Computed values

When an Ir atom occupying an Al lattice site (Ir(Al)) in CuAu-ordered Ga0.5Al0.5As (space group P-4m2) (alloy with an ordered atomic arrangement) is calculated with r2SCAN, the closest iridium–arsenic distance, charge state +2 is 2.38 Å, the magnitude of the Ir displacement from its lattice site for defect charge +2 is 0.05 Å, the closest iridium–arsenic distance, charge state +1 is 2.39 Å, the magnitude of the Ir displacement from its lattice site for defect charge +1 is 0.05 Å, the closest iridium–arsenic distance, charge state -2 is 2.40 Å and the magnitude of the Ir displacement from its lattice site for defect charge -2 is 0.16 Å.